Calculated properties

Calculations on polar orthorhombic (Pca21) Hf0.5Zr0.5O2 with Y on 6.25% of the cation sites and compensating vacancies on 1.56% of the O sites ((111) film at -1% biaxial strain, one quasi-random Hf15Zr15Y2O63 cell, uniform polarization reversal through the tetragonal structure) with r2SCAN (remark: not checked against measurements; probably an upper bound) yield a polarization reversal barrier of 49.1 meV per formula unit.
With ωB97X-D3(BJ), we obtain for gaseous WOBr3⁺ (singlet, cation of: tribromooxotungsten) a d(W–O) of 1.655 angstrom, a r(W-Br) (center to ligand) of 2.319 angstrom, a Br–W–Br interatomic angle of 111 degrees, a θ_min(Br–W–O) of 107 degrees and a maximum Br-W-O angle of 108 degrees.
With ωB97X-D3(BJ), we obtain for gaseous ZrCpCl⁻ (quartet, anion of: chloro(cyclopentadienyl)zirconium) (remark: a ground state's spin is unsure) a zero-point vibrational energy (ZPVE) of 2.270 eV.
With LAK on r²SCAN geometries, we obtain for cubic SiC (3C, F-43m) doped with 4.5×10²⁰ cm⁻³ Sn (0.926% of the C sites) (periodically repeated neutral dopants, lattice constants fixed at the undoped r2SCAN values, no SOC) (remark: not checked against measurements; other states lie between the host-like edges) a calculated doped-supercell band gap (filled to empty bands, sampled k-points) of 1.190 eV.
Calculations on MeSO3H adsorbed on bare Cu(111) (not dissociated, surface concentration 1.14E14 cm-2) with r²SCAN+rVV10 in VASP (remark: this method missed its lab check) yield an adsorption energy E_ads (negative = exothermic) of -0.72 eV.
With RPBE//r²SCAN+rVV10, we obtain for the reaction Hf(hfac)4* → Hf vacancy + Hf(hfac)4(g) at a top Hf atom (originally bonded to 6 F) on HfOF2 in amorphous form (1.39 nm² supercell) (remark: not checked against measurements; a state may be metastable; crowded by its periodic images; one site of one small amorphous model) a desorption energy of the volatile etch product of -2.62 eV.
With LDA on r²SCAN+rVV10 geometries, we obtain for a shorted capacitor of polar (Pca21) Hf0.5Zr0.5O2 (001) between O-ended RuO2(100) electrodes (8 cation planes thick, ordered alloy, rutile RuO2 strained to fit the film, abrupt single-domain model, polarization counted from cubic fluorite) (remark: the same calculation in HSE06 missed its lab check; sensitive to spin; the film became distorted at an interface) an electron Schottky barrier height with polarization pointing away from the interface of 3.17 eV, an electron Schottky barrier height with polarization pointing toward the interface of 1.71 eV, a hole injection barrier at the electrode from which the polarization points away of 0.79 eV and a p-type SBH (polarization into the interface) of 2.25 eV.
With PBE0-D3(BJ) on r²SCAN+rVV10 geometries, we obtain for one triplet O2 molecule in organosilicate glass (SiCOH) in porous form (methyl:Si = 2:3, cell formula Si27C18O45H54) (at the minimum-energy site of one simulation cell, centre 2.89 Å from the closest atom of the guest-free glass, closest contact O···H = 2.77 Å) (remark: not checked against measurements; the glass is a bond-switching model; the search can miss sites where the gas takes an electron or reacts) a dissolution energy (referenced to the free gas, negative if favorable) of -0.17 eV.
With HSE06, we obtain for an O vacancy (charge +1; the missing O was bonded to 2 In and 2 Zn; nearest metals In at 2.0 Å, Zn at 2.1 Å, In at 2.2 Å, Zn at 2.9 Å and Zn at 3.5 Å) in amorphous In-Zn oxide (In:Zn = 1:2) (remark: not checked against measurements; a learned potential made the glass; it may ionize in a larger cell) an energy relative to the average of the two neighboring charge states (positive if this form is never stable) of 0.79 eV.
With transition-state theory with Eckart tunneling on PW6B95-D3(BJ)//ωB97X-D3(BJ), we obtain for the gas-phase addition MoO2Br2 + SiH4 → MoH(O)(SiH3O)Br2 (remark: not checked against measurements; may be far slower at low pressure) a log10 of the high-pressure-limit rate constant (cm³ molecule⁻¹ s⁻¹) at 100 °C of -24.6, a log10 of the high-pressure-limit rate constant (cm³ molecule⁻¹ s⁻¹) at 200 °C of -22.2, a log10 of the high-pressure-limit rate constant (cm³ molecule⁻¹ s⁻¹) at 300 °C of -20.6 and a log10 of the high-pressure-limit rate constant (cm³ molecule⁻¹ s⁻¹) at 400 °C of -19.5.
With PBEsol on HSE06 geometries, we obtain for the hydrogen-nitrogen pair (H(i)–N(O)) in B4 ZnO (charge +1, spin 1/2, about Cs symmetry, nucleus: Zn with 3 O at 1.96 to 1.98 Å and 1 N at 1.98 Å, 1.98 Å from the atom with the most spin, mean of 2 alike) (remark: the isotropic part lacks core polarization) an isotropic hyperfine coupling constant of ⁶⁷Zn of -16.3 MHz and an axial hyperfine parameter b(⁶⁷Zn) (where A∥ = a + 2b) of -2.77 MHz.
Calculations on wurtzite Al0.67Sc0.33N with Ca on 8.33% of the cation sites and O on 8.33% of the anion sites (stress-free, one quasi-random Al28Sc16Ca4N44O4 cell) with r2SCAN (remark: the same calculation in r2SCAN+rVV10 missed its lab check) yield a thickness coupling coefficient kt² of 18.9 %.